DFT results

formula; case; method; remark; core-level Ir 4f7/2 binding energy (from the Fermi level, calibrated to one measured line) [eV]; core-level Ir 4f7/2 binding-energy shift (relative to the substrate's own line) [eV]
adsorbate-free Ir (111) facet; "surface Ir atom (bonded to H and 9 Ir, and to Si of the adsorbate; 0.2 Å above the adsorbate-free surface's top heavy atom) beside the adsorbed product of the step SiH2Cl* → SiH2* + Cl* (earlier: SiH2Cl2 dissociates at its bond to Cl), surface concentration Γ = 0.98 nm⁻²"; PBEsol ΔSCF on r2SCAN+rVV10 geometries; "its lab check passed, but had no case like this; one H had left the Si atom beforehand, which the equation doesn't show; the product may have lower forms"; 60.71; -0.10